Simulation summary

## orthorhombic rhodium silicide (Pnma), point defect Cu_Rh
PBEsol results
remark: not checked against measurements
E_f − E_f,min for Cu sites, Rh-rich limit bounded by zero native defect formation energy: 2.49 eV
E_f − E_f,min for Cu sites, Si-rich limit bounded by zero native defect formation energy: 0.00 eV
ΔEf relative to the most stable Cu site (midpoint chemical potentials): 0.00 eV

## trigonal intermetallic Ni₂Al₃ (P-3m1), point defect Cu_Ni
r2SCAN results
remark: not checked against measurements
E_f − E_f,min for Cu sites, Ni-rich limit bounded by zero native defect formation energy: 0.13 eV
E_f − E_f,min for Cu sites, Al-rich limit bounded by zero native defect formation energy: 0.00 eV
ΔEf relative to the most stable Cu site (midpoint chemical potentials): 0.00 eV

## NiSi2 (Fm-3m), Cu on Si's site
r2SCAN results
remark: not checked against measurements; the real crystal may never be dilute in its defects
E_f − E_f,min for Cu sites, Ni-rich limit bounded by zero native defect formation energy: 0.00 eV
E_f − E_f,min for Cu sites, Si-rich limit bounded by zero native defect formation energy: 0.55 eV
ΔEf relative to the most stable Cu site (midpoint chemical potentials): 0.00 eV

## cubic trimolybdenum silicide (Pm-3n), point defect Cu_Mo
r2SCAN results
remark: not checked against measurements
E_f − E_f,min for Cu sites, Mo-rich limit bounded by zero native defect formation energy: 2.94 eV
E_f − E_f,min for Cu sites, Si-rich limit bounded by zero native defect formation energy: 0.00 eV
ΔEf relative to the most stable Cu site (midpoint chemical potentials): 1.00 eV